Simulation summary

Compound  Symmetry  Case  Method  Remark  Isotropic ¹³C hyperfine coupling constant [MHz]  Axial component b of the carbon-13 hyperfine tensor (A∥ = a + 2b) [MHz]  Integrated spin magnetization in the atom's Voronoi volume [electrons]
cubic diamond (C)  -  lattice vacancy, charge +1, spin 1/2, about C2v symmetry, nucleus: C with 4 C at 1.48 to 1.55 Å, 1.48 Å from the atom with the most spin, mean of 2 alike  PBEsol on HSE06 geometries  -  -8.01  2.09  0.010
4H-SiC  P63mc  substitutional Al impurity at the Si site, 4H polytype, charge 0, spin 1/2, on the hexagonal site of Si, about C1 symmetry, nucleus: C with 3 Si at 1.85 to 1.86 Å and 1 Al at 1.99 Å, 3.23 Å from the atom with the most spin  PBEsol on HSE06 geometries  the cell is far too small for this state; sensitive to the k-mesh  2.86  5.38  0.052